Within MACE-MPA-0 (machine-learned potential), a neutral P vacancy in SrPt$_{3}$P in Pm (30-atom cell, μ$_{i}$ = μ$_{i}$(pure element)) is found to have a defect formation enthalpy ΔH$_{f}$ of 3.17 eV. Within PET-OMat-S (machine-learned potential), Nb$_{8}$SnAu$_{3}$C$_{4}$ in Imm2 is found to have a transverse elastic wave velocity in the polycrystal of 2.686 km s⁻¹ and a Θ$_{D}$ (elastic) of 358.8 K. Within N12, a neutral Cu interstitial defect in ZrVO$_{4}$ in P2/c (24-atom cell, μ$_{i}$ = μ$_{i}$(pure element)) (remark: doubtful: it includes the strain energy of another functional's geometry) is found to have a defect formation enthalpy ΔH$_{f}$ of 2.88 eV. Within DFT-PBEsol, a neutral Zr vacancy (site 2 of 2) in Zr$_{3}$WN$_{6}$ in Cmc2$_{1}$ (40 atoms/cell) is found to have a mean outward displacement of first-shell atoms from the defect site of -0.051 Å and a largest displacement of a host atom of 1.249 Å. A neutral B interstitial defect in VMnNi$_{14}$ in P4/mmm (32-atom cell, μ$_{i}$ = μ$_{i}$(pure element)) was studied in DFT-r2SCAN (remark: doubtful), where its defect formation enthalpy ΔH$_{f}$ equals 0.18 eV. An ultrathin sheet of Ta$_{2}$Te$_{3}$ in P2$_{1}$/m (layer count 1) was studied in r2SCAN+D3(BJ), where its heat of formation equals -0.25 eV per atom. Within HISS, a film with its surfaces parallel to the (11$\bar{2}$0) planes of BaRhTeO$_{6}$ (around 8 Å in thickness, indices relative to the ordered structure's axes) is found to have a highest spin moment of any atom of 0.753 Bohr magnetons. A (010) slab of α-PbO2-type magnesium difluoride (5.6-Å-thick slab) was studied in DFT-HSE06, where its mean nearest-neighbour (NN) spacing equals 1.903 Å, its film thickness (nucleus to nucleus) equals 4.335 Å and its shortest interatomic distance equals 1.889 Å.